Computed values

According to DFT-r2SCAN, neutral interstitial H in ordered ZnSe$_{0.125}$Te$_{0.875}$ (space group P3m1) (48-atom cell, from the pure elements) has an E$_{form}$ of 2.09 eV. According to r²SCAN+SOC, ZnCuLaMg (space group F$\bar{4}$3m) has a density of states within about 0.4 eV of the Fermi energy of 0.526 states/eV per atom. According to DFT (LDA), TiSi$_3$TaC$_5$ (space group P3m1) has a density of states within about 0.4 eV of the Fermi energy of 0.205 states/eV per atom. According to HSEsol, neutral interstitial N in InCuNi$_4$ (space group F$\bar{4}$3m) (24-atom cell) (remark: not the ground state; doubtful) has a density of states within about 0.4 eV of the Fermi energy of 0.560 states/eV per atom.